DFT results

HSE06 predicts that a (001) slab of orthorhombic PdRu6Nb5 in #71 (6.4 Å film) has an E_vac − EF of 4.73 eV. HSE06 predicts that the (101) surface of Zr2BiO2 in I4/mmm (7.1 Å film) has a calculated min. direct gap of 0.947 eV. HSE03 gives YbGd2In3 in P-3m1 (remark: doubtful: it includes the strain energy of another functional's geometry) a mixing energy relative to YbIn and GdIn in the Pm-3m structure of 4.805 meV atom⁻¹. HSE06 gives NiAgAl2 in P4/mmm a calculated energy gap of 0.00 eV. PBEsol gives a (001) slab of orthorhombic perovskite SnSrO3 in #62 (5.7 Å film) a surface energy γ of 1.09 J/m2. mBEEF gives Ca substituting for Ni in NiO in R-3m (1 in 14) (remark: doubtful: it includes the strain energy of another functional's geometry) a substitution energy E_sub of -3.31 eV. HSE06 gives a (010) slab of monoclinic ordered In0.5Ga0.5P0.75As0.25 in #8 (10.1 Å film) an E_vac − E_CBM of 3.61 eV. HISS predicts that the neutral Vac_Nb defect (8-fold site) in hexagonal Nb5Ge3 in #193 (32-atom cell) has a near-Fermi-level density of states (DOS, window half-width ≈ 0.4 eV) of 0.441 states/eV per atom.